Computed values

## hexagonal SrNaAs (No. 189)
hybrid DFT (HSE06) results
theoretical energy gap: 1.61 eV

## cubic CoFeZr$_{2}$ (No. 225)
DFT (r2SCAN) results
real permittivity ε′ at 633 nm: 8.7
imaginary permittivity ε″ at 633 nm: 25